clean W(110) surface versus an a-SiO2 surface with 4.1 OH groups per nm², initial uptake of HfCl4 after the inhibitor HCOOH (100 Pa; a layer with a one-molecule gap in each cell wherever it stays), precursor at 10 Pa | transition-state theory on rev-vdW-DF2//r²SCAN+rVV10 (no better than guessing on published processes) (remark: this method missed its lab check on sticking probabilities; first steps on ideal surfaces, not a film's selectivity; one patch of a glass that a learned potential made; the limits are for a further step that takes 1 s or no time; the slab has a lower form; this approach missed its lab check on selectivity; uptake on SiO2 may be too low; uptake on W(110) is rough) | lower bound on log10(r_uptake on W(110) / r_uptake on SiO2) at 150 °C -10.9 | upper limit of the common logarithm of the uptake rate on W(110) divided by that on SiO2, 150 °C 1.3